1. polar o-phase (Pca21) HfO₂ (101) film with 6 layers of metal ions and vacuum on both sides, polar along c, each face carrying 3 H₂O per 36 Å² cell, with 1 H⁺ fewer on the positive face and 1 more on the negative face: r2SCAN+rVV10 (remark: not checked against measurements; sensitive to the arrangement of H; the k-mesh can miss a band edge) electron affinity (from the bulk band edge, polarization's positive face) 0.47 eV, electron affinity (from the bulk band edge, polarization's negative face) 0.66 eV